Calculated properties

transition-state theory on RPBE with r²SCAN+rVV10's prefactor gives a Mn monomer on Al(110) (remark: the same calculation in r2SCAN+rVV10 missed its lab check on barriers; the adatom is metastable, as it's lower once it enters or rearranges the surface) a hopping rate per path in the easiest direction at 25 °C of 1600 s⁻¹, a hopping rate per path in the easiest direction at 100 °C of 130000 s⁻¹, a hopping rate per path in the easiest direction at 250 °C of 1.8e+07 s⁻¹ and a hopping rate per path in the easiest direction at 400 °C of 2.8e+08 s⁻¹.
transition-state theory on PBEsol with r²SCAN+rVV10's prefactor predicts that a single Ru adatom on one layer of pseudomorphic Zn on Cu(100) (remark: not checked against measurements; the adatom is metastable, as it's lower once it enters or rearranges the surface; the adatom is partly embedded, or the surface buckles under it; functionals disagree on its spin; the added element's arrangement is assumed) has a hopping rate per path in the easiest direction at 25 °C of 550 s⁻¹, a hopping rate per path in the easiest direction at 100 °C of 52000 s⁻¹, a hopping rate per path in the easiest direction at 250 °C of 9.1e+06 s⁻¹ and a hopping rate per path in the easiest direction at 400 °C of 1.6e+08 s⁻¹.
transition-state theory on PBEsol with r²SCAN+rVV10's prefactor gives one adsorbed V atom on an W(110) substrate (remark: the same calculation in r2SCAN+rVV10 missed its lab check on barriers; functionals disagree on its spin) a hopping rate per path in the easiest direction at 25 °C of 300 s⁻¹, a hopping rate per path in the easiest direction at 100 °C of 32000 s⁻¹, a hopping rate per path in the easiest direction at 250 °C of 6.5e+06 s⁻¹ and a hopping rate per path in the easiest direction at 400 °C of 1.2e+08 s⁻¹.
transition-state theory on RPBE with r²SCAN+rVV10's prefactor predicts that a Sb monomer on Ir(100) (remark: the same calculation in r2SCAN+rVV10 missed its lab check on barriers) has a hopping rate per path in the easiest direction at 25 °C of 4.8e-05 s⁻¹, a hopping rate per path in the easiest direction at 100 °C of 0.11 s⁻¹, a hopping rate per path in the easiest direction at 250 °C of 740 s⁻¹ and a hopping rate per path in the easiest direction at 400 °C of 99000 s⁻¹.
transition-state theory on RPBE with r²SCAN+rVV10's prefactor predicts that a lone Ru atom adsorbed on Au(111) with both in-plane lattice constants expanded by 1.5% (remark: not checked against measurements; only a scale, as the barrier is under 3 kT) has a hopping rate per path in the easiest direction at 100 °C of 1.7e+11 s⁻¹, a hopping rate per path in the easiest direction at 250 °C of 3.7e+11 s⁻¹ and a hopping rate per path in the easiest direction at 400 °C of 5.7e+11 s⁻¹.
transition-state theory on r²SCAN+rVV10 with PBEsol's prefactor gives an isolated Cu adatom on a pseudomorphic Co monolayer on Ru(0001) (remark: not checked against measurements; a lower site may have been missed; the program warned about an electronic state; the added element's arrangement is assumed; only a scale, as the barrier is under 3 kT) a hopping rate per path in the easiest direction at 250 °C of 2.4e+11 s⁻¹ and a hopping rate per path in the easiest direction at 400 °C of 4e+11 s⁻¹.